Calculated properties

r2SCAN+rVV10 gives the etch step *Zr + *OH + HBr(g) → *Zr-Br + H2O(g) (HBr turning OH into H2O; once the site has reacted with 1 HBr) on monoclinic ZrO2 (001) surface without adsorbates (in-plane cell area of 1.07 nm²) (remark: not checked against measurements; a lower path may exist; other bonds change too; the barrier may be largely the molecule's release from another site; the path doesn't form the gaseous product; the surface is metastable, as it has a lower form) a reverse barrier from the adsorbed products of 1.68 eV and an effective barrier (largest energy rise from an earlier to a later state along the pathway, including desorption) of 1.36 eV.

r2SCAN molecular dynamics gives the recoil ejection of SiH from the surface of Si0.5Ge0.5(100)-(2×1), with one H on each dimer atom, then modified (added O: 0.8 per nm²) (kick along the outward normal to the group SiH as a whole, which has 1 Si-Si, 1 Si-Ge and 1 Si-O bonds to the surface and whose Si lies 1.38 Å below the highest atom, 1.22 nm² cell at 0 K) (remark: not checked against measurements) a minimum recoil kinetic energy needed to escape the surface of 11.5 eV and a threshold recoil energy normalized to the frozen-atom removal energy of 1.40.

transition-state theory on r2SCAN+rVV10 predicts that an isolated Ni adatom on Mo(110) under 3% biaxial tensile strain (remark: not checked against measurements) has an adatom hop rate per path along the easy diffusion direction at 25 °C of 140000 s⁻¹, an adatom hop rate per path along the easy diffusion direction at 100 °C of 3.4e+06 s⁻¹, an adatom hop rate per path along the easy diffusion direction at 250 °C of 1.3e+08 s⁻¹ and an adatom hop rate per path along the easy diffusion direction at 400 °C of 1e+09 s⁻¹.

r2SCAN+rVV10//rev-vdW-DF2 predicts that adsorbed SiHCl3 on CoSi(100) (mixed Co/Si termination, CH2CHCH2 precoverage 3.4 nm⁻²) (A = 1.17 nm²) (remark: the same calculation in rev-vdW-DF2 missed its lab check on clean surfaces; the layer rearranges into a higher form than its reference, and a lower one may exist; a pose with a barely broken bond is lower; an adsorbed state may be short-lived; it may split as it lands; the slab's lower magnetic state isn't used) has an adsorption energy relative to that on the clean surface (positive = destabilized) of 0.13 eV.

r2SCAN with half a core hole gives an O atom (neighbours Zn at 2.00 Å (which has 4 O), Zn at 2.01 Å (4 O), Zn at 2.05 Å (4 O), Zn at 2.06 Å (4 O); 2.86 Å from the defect) at an O vacancy (charge +2; the missing O was bonded to 1 Ga and 3 Zn; nearest metals Zn at 2.2 Å, Zn at 2.4 Å, Zn at 2.8 Å, Ga at 2.9 Å and Ga at 3.1 Å) in amorphous Ga-Zn-O with Ga:Zn = 1:5 (remark: such values missed their lab check; a learned potential made the glass; includes a lasting rearrangement of the glass) a defect-induced shift of the same atom's O K-edge onset of 0.05 eV and a centre-of-gravity shift of the O K-edge absorption spectrum with respect to the same atom in the defect-free cell of -0.14 eV.

r2SCAN+rVV10 predicts that Ta(NMe2)5 adsorbed on hydroxylated wurtzite ZnO(0001), with 5.6 bridging OH per nm² (molecular adsorption, coverage 0.92 nm⁻²) (remark: the slab has an unscreened polarization field; a bond of the surface opens) has a q_ads (Bader, net) of -0.02 e and an adsorbate-induced shift of the vacuum level of 0.93 eV.

RPBE//rev-vdW-DF2 gives the SiH2Cl2* → SiHCl2* + H* step on RhSi(011) with Si termination, MnP prototype, axes b < a < c, and 8.8 Cl per nm² preadsorbed (A = 1.58 nm²) an apparent activation barrier, referenced to the gas-phase reactant of 2.19 eV.

DFT-HSE06 predicts that the H-decorated V_O near the interface between the (001) face of monoclinic HfO2 and amorphous SiO2 (within monoclinic HfO2, 1.5 Å away from interface no. 1) (remark: one site in one model; the passivant doesn't stay bonded at the defect; the defect moves or rebonds away from this site; its depth differs with its charge) has a total spin magnetic moment (q = +2) of 1 μB, a d(H–O), shortest bond of the H atom, q = +2 of 0.964 angstrom, an IAO charge on the hydrogen atom (q = +2) of 0.43 e and a maximum Hirshfeld spin moment on a single atom (Hf), charge state +2 of 0.38 μB.

HSE06 on r2SCAN geometries gives an O atom (bonded to 1 Ga and 3 Zn; 2.84 Å from the defect) at an O vacancy (charge 0; the missing O was bonded to 2 Ga and 2 Zn; nearest metals Zn at 1.5 Å, Ga at 1.5 Å, Zn at 2.3 Å, Ga at 2.3 Å and Ga at 3.5 Å) in amorphous mixed oxide of indium, gallium and zinc in the atomic proportions 1:3:2 (remark: such values missed their lab check; a learned potential made the glass) a C_Q (e²qQ/h) of ¹⁷O of 2.73 MHz.

r2SCAN+rVV10 gives the band of the Hf-N stretch of NH bonded to Al and Hf (one mode per cell) at the reacting site after the step N-H* + N-Hf(NH2)3* → (N)2Hf(NH2)2* + NH3 (earlier: HfCl4 binds at N-H and loses Cl as HCl, then NH3 replaces the grafted group's Cl with NH2, releasing HCl (three times)) on (10-10) surface of AlN with one NH2 group bonded to each outermost aluminum and one hydrogen atom to each outermost nitrogen (simulation cell of 0.9 nm²) (remark: the product may have lower forms; less sure, as it couples to atoms that were held) a portion of the band attributable to the stated motion of 46 %.

DFT-PBEsol gives a single Mo adatom on the Al(111) surface alloy with 25 at.% Cu in the outermost layer (remark: not checked against measurements; the search for paths was incomplete; the adatom is metastable, as it's lower once it enters or rearranges the surface; it may sink or react before it hops; a saddle lies slightly off the traced path; the adatom is partly embedded, or the surface buckles under it; functionals disagree on its spin; the added element's arrangement is assumed) a lowest-barrier direction's hop activation energy of 1.696 eV and a surface exchange barrier of 0.004 eV.

DFT-r2SCAN gives a Ga atom (bonded to 4 O; 2.82 Å from the defect) at an O vacancy with two H 3.9 and 4.1 Å away (charge 0; as two H on metals; the missing O was bonded to 3 Ga; the metals nearest to the vacant site are Ga at 2.1 Å, Ga at 2.1 Å, Ga at 2.8 Å, Ga at 2.9 Å and Ga at 2.9 Å) in amorphous In-Ga-O with In:Ga = 1:5 (remark: not checked against measurements; a learned potential made the glass; includes a lasting rearrangement of the glass; with the core hole its sign may differ) a Ga 1s BE shift (initial state only) vs. mean Ga BE of the defect-free film of 0.08 eV and a change in the atom's initial-state Ga 1s binding energy on introducing the defect of 0.73 eV.

DFT-PBEsol predicts that the band of the symmetric C-H stretch of CH3 bonded to Si (3 modes per cell) at the reacting site before the step O-SiMe3* + MoO2Cl2 → O-MoO2Cl* + SiMe3Cl (earlier: SiMe3(NMe2) binds at O-H and loses NMe2 as HNMe2) on OH-terminated α-cristobalite SiO2(101) with 4.9 single Si-OH groups per nm² (simulation cell of 1.6 nm²) (remark: such values missed their lab check in r2SCAN+rVV10) has a harmonic band position averaged over modes with intensities as weights of 2945 cm⁻¹.

HSE06 ΔSCF on r2SCAN+rVV10 geometries gives an O atom (in C11H19O2; bonded to C, and to Cu of the surface; one of 2 alike) of reacted 2,2,6,6-tetramethyl-3,5-heptanedione (enol) (split into C11H19O2 (on Cu) and H (on O)) on bare Cu2O(111) (coverage 0.81 per nm²) (remark: its lab check passed, but had no case like this; another termination may be more stable; the surface is metastable, as it has a lower form; includes a rearrangement of the slab; other products may be lower; less sure, as electrons probably drifted into a level that the hole pulls down) an O 1s BE (vs. E_vac of the adsorbate-free surface, one-point calibration to experiment) of 536.73 eV and an O 1s core-level shift with respect to the substrate line of 1.06 eV.

DFT (LDA) gives one monolayer of Ge2SSe in the SnS structure type, oriented with Ge,S above and Ge,Se below (PE phase, fully optimized cell) (remark: not checked against measurements) an energy referenced to the polar state of 38.88 meV per 4-atom cell.

rev-vdW-DF2 gives N/Rh(211) (stepped surface) (4 N* per cell, areal density 5.6 nm⁻², weakest-binding N at its minimum-energy site, other N* staying adsorbed) (remark: metastable, as a structure with two adatoms bonded lies lower) a greatest distance moved by a host atom under the combined influence of the cell's N atoms of 0.13 angstrom and an elastic energy stored in the cell's host lattice by all its nitrogen atoms of 0.46 eV.